At the non-SCC DFTB (tight binding) level, the (10-10) hexagonal SiC surface (#194) (slab thickness = 4.9 Å) shows a surface energy of 1.44 J/m². When SiC (phase not stated) is measured, the mean surface energy is 2.8 J/m² (ceramic). According to DFT-PBE, the (100) surface of WCoSi (Pnma) (6.0 Å film) has a work function of 4.53 eV.